Computed values

TiSi2C3 (space group No. 44), (010) surface plane, 9.6 Å slab
functional: PBEsol
E_vac − E_CBM: 5.36 eV